- the gas-phase reaction WOCl2 → WOCl + Cl: CCSD(T)//PBE0-D3(BJ) (remark: a ground state's spin is unsure) enthalpy change for the reaction at 298 K 440.8 kJ mol⁻¹
- gas-phase reaction Sn(tBu)4 → SnH(tBu)3 + Me2C=CH2: r2SCAN-D4//PBE0-D3(BJ) (remark: not checked against measurements) ΔH(298 K) of reaction 71.5 kJ mol⁻¹
- gas-phase reaction RhCp(C2H4)2 + NH3 → Rh(NH2)(C2H4)2 + CpH: PBE0-D3(BJ) (remark: not checked against measurements) ΔH(298 K) of reaction 203.5 kJ mol⁻¹, molar reaction entropy Δ_rS_m at 298 K and 1 bar 28 J/(mol K)
- gas-phase reaction Zr(nBu)(NMe2)3 → ZrH(NMe2)3 + C4H8, C4H8: 1-butene: PBE0-D3(BJ) (remark: not checked against measurements) ΔH(298 K) of reaction 120.6 kJ mol⁻¹, molar reaction entropy Δ_rS_m at 298 K and 1 bar 170 J/(mol K)